First-principles data

Q: What does r2SCAN give for a Zn atom (bonded to 4 O; 3.60 Å from the defect) at interstitial H (charge +1; as a hydroxyl; nearest metals Zn at 2.4 Å, Zn at 2.6 Å, Zn at 3.1 Å, Ga at 3.1 Å and Zn at 3.1 Å) in non-crystalline Ga-Zn oxide of metal composition Ga:Zn = 1:5 (remark: not checked against measurements; a learned potential made the glass; without the cell's charged background, about 0.2 eV higher per unit of positive charge; with the core hole its sign may differ)?
A: The initial-state zinc 1s core-electron binding energy minus its mean value in the film without defects is -0.11 eV and the initial-state contribution to the Zn 1s binding energy shift, referenced to the same atom with no defect present is 0.04 eV.